Computed values

1. Hf3Ta2S3Se7 [#156], Sb(Se) (site 4 of 7), 1 of 21 replaced: HSE06+D3(BJ) substitution energy E_sub 2.84 eV
2. Rb2AcLaS4 [#10], As(S) (next to 2 Ac, 1 La and 3 Rb), 1 of 16 replaced: DFT (r2SCAN) substitution energy E_sub 3.36 eV